Simulation summary

amorphous InGaO_x (In/Ga = 2/1), In atom (with a share of the trapped electrons; neighbours O at 2.10, 2.18, 2.26, 2.26 and 2.33 Å; nearest metal In at 3.13 Å; 1.9 Å from the defect) at an O vacancy (charge 0; the missing O was bonded to 4 In; nearest metals In at 1.8 Å, In at 1.9 Å, In at 2.4 Å, In at 2.5 Å and Ga at 3.5 Å)
functional: HSE06 on r2SCAN geometries
remark: such values missed their lab check, which had only other elements; a learned potential made the glass; the sign means little, as η is near 1
nuclear quadrupole interaction constant C_Q(¹¹⁵In): 195 MHz
quadrupolar asymmetry: 0.87

amorphous In-Ga oxide (In:Ga = 3:1), In atom (bonded to 5 O; 3.38 Å from the defect) at an O vacancy holding one H (charge +1; as H on metal; the missing O was bonded to 3 In and 1 Ga; nearest metals In at 2.1 Å, Ga at 2.2 Å, In at 2.2 Å, In at 2.5 Å and In at 3.4 Å)
functional: r²SCAN
remark: such values missed their lab check, which had only other elements; a learned potential made the glass
nuclear quadrupole interaction constant C_Q(¹¹⁵In): 289 MHz
quadrupolar asymmetry: 0.60

a-In–Ga–Zn–O with cation ratio In:Ga:Zn = 3:2:1, In atom (neighbours O at 1.98, 2.09, 2.12, 2.20 and 2.29 Å; nearest metal Ga at 2.93 Å; 2.26 Å from the defect) at an O vacancy (charge +2; the missing O was bonded to 1 In, 2 Ga and 1 Zn; nearest metals In at 2.3 Å, Zn at 2.4 Å, Ga at 2.6 Å, Ga at 2.7 Å and Ga at 3.1 Å)
functional: LAK on r2SCAN geometries
remark: such values missed their lab check, which had only other elements; a learned potential made the glass
nuclear quadrupole interaction constant C_Q(¹¹⁵In): 303 MHz
quadrupolar asymmetry: 0.59

amorphous InGaO_x (In/Ga = 1/2), In atom (bonded to 6 O; to 5 O without the defect; 3.27 Å from the defect) at an O vacancy holding one H (charge -1; as H on metal; the missing O was bonded to 1 In and 2 Ga; nearest metals Ga at 1.5 Å, In at 1.6 Å, Ga at 2.3 Å, Ga at 3.3 Å and In at 3.4 Å)
functional: HSE06 on r2SCAN geometries
remark: such values missed their lab check, which had only other elements; a learned potential made the glass; metals trap two of the electrons, and in HSE06 such forms are almost never as stable as charge +1
nuclear quadrupole interaction constant C_Q(¹¹⁵In): -407 MHz

amorphous InZnO_x (In/Zn = 5/1), In atom (bonded to 5 O; 3.36 Å from the defect) at an O vacancy with one H 2.8 Å away (charge -1; as H on metal; the missing O was bonded to 3 In; the metals nearest to the vacant site are In at 1.5 Å, In at 1.9 Å, In at 2.3 Å, In at 2.8 Å and In at 3.4 Å)
functional: r²SCAN
remark: such values missed their lab check, which had only other elements; a learned potential made the glass; metals trap two of the electrons, and in HSE06 such forms are almost never as stable as charge +1; the sign means little, as η is near 1
nuclear quadrupole interaction constant C_Q(¹¹⁵In): 102 MHz
quadrupolar asymmetry: 0.95

amorphous form of In2O3, In atom (bonded to 5 O at 2.09 to 2.22 Å), quenched sample no. 5, free of defects
functional: r2SCAN with semicore states
remark: such values missed their lab check, which had only other elements; a learned potential made the glass
nuclear quadrupole interaction constant C_Q(¹¹⁵In): -178 MHz

amorphous InZnO_x (In/Zn = 2/1), In atom (bonded to 6 O; 3.87 Å from the defect) at an O vacancy with one H 3.8 Å away (charge -1; as H on metal; the missing O was bonded to 3 In and 1 Zn; the metals nearest to the vacant site are Zn at 1.8 Å, In at 1.8 Å, In at 2.2 Å, Zn at 2.9 Å and In at 3.2 Å)
functional: LAK on r2SCAN geometries
remark: such values missed their lab check, which had only other elements; a learned potential made the glass; it may ionize in a larger cell; metals trap two of the electrons, and in HSE06 such forms are almost never as stable as charge +1
nuclear quadrupole interaction constant C_Q(¹¹⁵In): 228 MHz

a-In–Ga–Zn–O with cation ratio In:Ga:Zn = 3:1:1, In atom (bonded to 5 O; 2.71 Å from the defect) at interstitial H (charge -1; as H on metal; nearest metals Zn at 1.6 Å, In at 2.0 Å, In at 2.7 Å, Ga at 3.1 Å and In at 3.4 Å)
functional: LAK on r2SCAN geometries
remark: such values missed their lab check, which had only other elements; a learned potential made the glass; usually not the lowest form at this charge
nuclear quadrupole interaction constant C_Q(¹¹⁵In): 283 MHz

a-In–Ga–Zn–O with cation ratio In:Ga:Zn = 10:1:1, In atom (bonded to 5 O; to 6 O without the defect; 3.16 Å from the defect) at interstitial H (charge -1; as a hydroxyl; nearest metals Ga at 2.7 Å, Zn at 2.7 Å, In at 2.8 Å, In at 3.0 Å and In at 3.2 Å)
functional: LAK on r2SCAN geometries
remark: such values missed their lab check, which had only other elements; a learned potential made the glass; it may ionize in a larger cell; metals trap two of the electrons, and in HSE06 such forms are almost never as stable as charge +1; includes a lasting rearrangement of the glass
nuclear quadrupole interaction constant C_Q(¹¹⁵In): 207 MHz

amorphous In-Ga oxide (In:Ga = 1:5), In atom (bonded to 5 O at 2.13 to 2.20 Å), defect-free, quenched sample 8
functional: LAK on r2SCAN geometries
remark: such values missed their lab check, which had only other elements; a learned potential made the glass
nuclear quadrupole interaction constant C_Q(¹¹⁵In): 232 MHz